gaseous BaO, name: barium monoxide | ωB97M-V without VV10//ωB97X-D3(BJ) | dipole moment 8.24 D
gaseous SiH2(OH)2, name: dihydroxysilane | ωB97M-V without VV10//ωB97X-D3(BJ) | dipole moment 0.96 D
gaseous CrO(OH)2Cl2 | ωB97X-D3(BJ) | dipole moment 1.48 D
an isolated pair of neutral Zn and Rh atoms, lowest electronic state found, positive if the Rh end is positive | scalar-relativistic r2SCAN | dipole moment (0.7 Å apart) 1.54 D | dipole moment (0.8 Å apart) 1.68 D | dipole moment (0.9 Å apart) 1.51 D | dipole moment (1 Å apart) 1.16 D | dipole moment (1.1 Å apart) 0.91 D | dipole moment (1.2 Å apart) 1.18 D
Na + Ru system (two neutral atoms in free space), lowest-energy state found, μ > 0 for Ru(δ+) polarity | scalar-relativistic r2SCAN | dipole moment (1.8 Å apart) -3.20 D | dipole moment (2 Å apart) -3.29 D | dipole moment (2.2 Å apart) -3.57 D | dipole moment (2.4 Å apart) -3.92 D
gaseous CoCp(C2H4)2, name: (cyclopentadienyl)bis(ethylene)cobalt | ωB97M-V without VV10//ωB97X-D3(BJ) | dipole moment 0.49 D
an isolated pair of neutral F and Te atoms, lowest electronic state found, positive if the Te end is positive | scalar-relativistic r2SCAN | dipole moment (1.1 Å apart) -2.65 D | dipole moment (1.2 Å apart) -2.16 D | dipole moment (1.3 Å apart) -1.62 D | dipole moment (1.4 Å apart) -1.05 D | dipole moment (1.5 Å apart) -0.46 D | dipole moment (1.6 Å apart) 0.13 D
gaseous [Ge(OEt)2]2 | PBE0-D3(BJ) | dipole moment 0.18 D | HOMO energy -6.61 eV | calculated HOMO-LUMO gap 5.66 eV | zero-point energy 742.0 kJ/mol | standard entropy at 298 K 629 J/(mol K) | harmonic wavenumber of the strongest infrared band 1088 cm-1